First-principles data

Calculations on Cs5NaS2 (I4/mcm, no. 140) with PBE yield a calculated band gap of 0.48 eV.

With HSE06, we obtain for Ti(TeO3)2 (P21) a calculated band gap of 4.12 eV.